Calculated properties

Q: What does r2SCAN+U, harmonic give for CoCu6O8Cl (Fm-3m, #225) (element: Co)?
A: The 1D u_rms(Co) at 298 K (r2SCAN+U) is 0.073 Å.